DFT results

## Al2 Pt1 Sr1 Zn1 [I4mm]
r²SCAN+D3(BJ)-ATM results
formation energy: -0.7 eV/atom

## O8 Si3 Sn1 [P3]
r²SCAN results
formation energy: -2.6 eV/atom

## Na3YP2O8 [C2/m]
GGA-PBEsol results
formation energy: -2.6 eV/atom

## Hg2 S1 Se1 Te2 Zn2 [Pm]
GGA-PBEsol results
formation energy: -0.3 eV/atom